Crystal; Symmetry; Case; Method; Result; measured
Ba2WPN5; No. 62; -; r²SCAN; "volumetric mass density 5.53 g/cm³; decomposition energy (negative if stable) 36 meV per atom; cohesive energy Ec 5.35 eV atom⁻¹"; -
CoPt4Be3; No. 139; -; r²SCAN; "volumetric mass density 14.92 g/cm³; cohesive energy Ec 5.38 eV atom⁻¹; total DOS at the Fermi energy 0.228 per eV per atom"; -
Ge3WN4; No. 26; -; r²SCAN; "volumetric mass density 7.49 g/cm³; decomposition energy (negative if stable) 16 meV per atom; cohesive energy Ec 5.09 eV atom⁻¹; total DOS at the Fermi energy 0.05 per eV per atom"; -
Cs2SbBr6; No. 225; -; HSEsol; "volumetric mass density 4.58 g/cm³; decomposition energy (negative if stable) -7 meV per atom"; -
Ba4CoO4S; No. 156; -; r²SCAN; "volumetric mass density 5.51 g/cm³; decomposition energy (negative if stable) 100 meV per atom; cohesive energy Ec 5.05 eV atom⁻¹"; -
pyrite-type ruthenium ditelluride; -; -; r²SCAN+rVV10; "volumetric mass density 8.96 g/cm³; cohesive energy Ec 4.31 eV atom⁻¹"; density 9.066 g/cm³ (pyrite)
Ba3RhAs3; Pnma; -; r²SCAN; "volumetric mass density 5.63 g/cm³; decomposition energy (negative if stable) 151 meV per atom; cohesive energy Ec 3.94 eV atom⁻¹; total DOS at the Fermi energy 0.41 per eV per atom"; -
zirconium fluoride; No. 14; -; r²SCAN; "volumetric mass density 4.62 g/cm³; decomposition energy (negative if stable) -1166 meV per atom; cohesive energy Ec 5.89 eV atom⁻¹"; "ZrF4 (C2/c): cohesive energy 5.85 eV per atom (heats of formation); ZrF4 (monoclinic, C2/c): density 4.54 g/cm³"
FeMoF6; Imma; -; r²SCAN+U; volumetric mass density 2.89 g/cm³; -
InVTe3; No. 11; -; r²SCAN+rVV10; "volumetric mass density 5.92 g/cm³; decomposition energy (negative if stable) 75 meV per atom; cohesive energy Ec 3.45 eV atom⁻¹; total DOS at the Fermi energy 0.41 per eV per atom"; -
In4B; No. 12; -; r²SCAN; "volumetric mass density 6.79 g/cm³; cohesive energy Ec 3.10 eV atom⁻¹; total DOS at the Fermi energy 0.36 per eV per atom"; -
SrCdAlF7; No. 15; -; r²SCAN; "volumetric mass density 4.77 g/cm³; decomposition energy (negative if stable) 17 meV per atom; cohesive energy Ec 4.83 eV atom⁻¹"; -
Cu2HfO4; No. 88; -; r²SCAN; "volumetric mass density 8.72 g/cm³; decomposition energy (negative if stable) 49 meV per atom; cohesive energy Ec 5.67 eV atom⁻¹"; -
La2ScN3; No. 12; -; r²SCAN; "volumetric mass density 6.20 g/cm³; decomposition energy (negative if stable) 73 meV per atom; cohesive energy Ec 6.05 eV atom⁻¹"; -
Nb3Mn; No. 71; -; r²SCAN; "volumetric mass density 8.57 g/cm³; decomposition energy (negative if stable) 99 meV per atom; cohesive energy Ec 5.55 eV atom⁻¹; total DOS at the Fermi energy 0.61 per eV per atom"; -
CdAlSbSe; No. 31; -; r²SCAN+rVV10; "volumetric mass density 4.95 g/cm³; decomposition energy (negative if stable) -12 meV per atom; cohesive energy Ec 3.15 eV atom⁻¹"; -
MgCoSnS3; No. 62; -; r²SCAN; "volumetric mass density 3.68 g/cm³; cohesive energy Ec 3.92 eV atom⁻¹"; -
Ni4Bi2S; No. 12; -; r²SCAN+rVV10; "volumetric mass density 9.71 g/cm³; decomposition energy (negative if stable) 42 meV per atom; cohesive energy Ec 4.11 eV atom⁻¹; total DOS at the Fermi energy 0.64 per eV per atom"; -
VOSe; No. 12; -; r²SCAN+rVV10; "volumetric mass density 5.13 g/cm³; decomposition energy (negative if stable) 172 meV per atom; cohesive energy Ec 5.12 eV atom⁻¹; total DOS at the Fermi energy 0.07 per eV per atom"; -
NaMn3CrSe5; No. 40; -; r²SCAN; "volumetric mass density 5.26 g/cm³; decomposition energy (negative if stable) 59 meV per atom; cohesive energy Ec 3.64 eV atom⁻¹"; -
Au2SiTe3; No. 14; no spin; r²SCAN+rVV10; "volumetric mass density 8.13 g/cm³; cohesive energy Ec 3.36 eV atom⁻¹"; -
Cu2Cr3S5; No. 191; -; r²SCAN; "volumetric mass density 3.31 g/cm³; cohesive energy Ec 3.77 eV atom⁻¹; total DOS at the Fermi energy 0.166 per eV per atom"; -
BaPt5In2; No. 62; -; r²SCAN; "volumetric mass density 13.50 g/cm³; decomposition energy (negative if stable) 100 meV per atom; cohesive energy Ec 4.99 eV atom⁻¹; total DOS at the Fermi energy 0.49 per eV per atom"; -
Fe2NbSb; P21/c; -; r²SCAN+rVV10; "volumetric mass density 8.58 g/cm³; decomposition energy (negative if stable) 340 meV per atom; cohesive energy Ec 4.72 eV atom⁻¹; total DOS at the Fermi energy 0.49 per eV per atom"; -